Simulation summary

Formula & Symmetry & System & Theory & Remark & ΔHf [eV per atom] & observed \\
\hline
B2 AlCo & #221 & - & DFT (PBE) & - & -0.5 & formation enthalpy -26.4 kcal/mol, or -0.572 eV/atom (CsCl type) \\
CoRu2 & #189 & - & DFT (PBE) & - & 0.1 & - \\
TiSiO4 & #63 & - & r2SCAN meta-GGA & doubtful: it includes the strain energy of another functional's geometry & -3.0 & - \\
PbSb2Te4 & - & free-standing 2D crystal & LAK & - & -0.1 & - \\
CsCl-type MnNi & - & - & RPBE & - & -0.1 & - \\
NbTa2N3 & #189 & - & DFT-LDA & doubtful: it includes the strain energy of another functional's geometry & -1.6 & - \\
AlB3P4 & #12 & - & PET-OMat-S (machine-learned potential) & doubtful: it includes the strain energy of another functional's geometry & 0.0 & - \\
rocksalt SiC & #225 & - & revPBE & doubtful: it includes the strain energy of another functional's geometry & 0.5 & SiC (phase not stated): formation enthalpy -65.3 kJ/mol (298 K, marked uncertain) \\